DFT results

formula & symmetry & case & theory & remark & surface energy per unit area [J m⁻²] \\
\hline
ZrPtGe & F-43m & (110) surface, 10.8 Å film & DFT (PBE) & doubtful: it includes the strain energy of another functional's geometry & 1.88 \\
Hf5TiC6 & C2/m & (100) surface, 4.8 Å film & PET-MAD-S 1.6 (machine-learned potential) & - & 3.95 \\